Calculated properties

When unstrained Ga2Se3 (α, sphalerite, F-43m) is measured, the smallest direct gap is 2.1 eV. According to evGW0@r2SCAN, Ga2Se3 (I41md) (+2.4% biaxial strain in the (001) plane, other dimensions held) has a theoretical E_g^dir of 3.271 eV.